Calculated properties

| formula | symmetry | system | functional | result |
|---|---|---|---|---|
| B$_3$P$_2$Sb | No. 44 | uniaxial strain ∥ [100]: +2.4% | PBEsol | energy relative to the unstrained cell 7.016 meV/atom; uniaxial stress, positive in tension 6.906 GPa |
| hexagonal CdTe | - | [11$\bar{2}$0]–[1$\bar{1}$00] shear strain: +1.5% | PET-OMat-S (machine-learned potential) | energy relative to the unstrained cell 0.303 meV/atom; shear stress 0.180 GPa |